Computed values

crystal; space group; theory; C_abs/V of a small sphere in water (400–700 nm) [μm²/μm³]; C_abs/V of a small sphere in water (700–1350 nm) [μm²/μm³]
orthorhombic MgCa3Sr2; Cmmm; r2SCAN meta-GGA; 71; 6.1
orthorhombic ZnNi3Zr3; Cmcm; r2SCAN meta-GGA; 16; 4.8
orthorhombic Ni3Sr3Si7; Amm2; r2SCAN meta-GGA; 18; 7.1
TmOs2Si2; I4/mmm; r2SCAN meta-GGA; 19; 8.0